With DFT-HSE06, we obtain for NaBi2O2Cl3 (I4/mmm, no. 139) a calculated Eg (direct) of 3.08 eV.